Simulation summary

## beta-WB in Cmcm, -1.2% uniaxial strain along [010]
r2SCAN+rVV10 results
electronic DOS in a window of about ±0.2 eV centered on the Fermi energy: 0.362 states/eV per atom
average Fermi velocity: 7.144 10⁵ m/s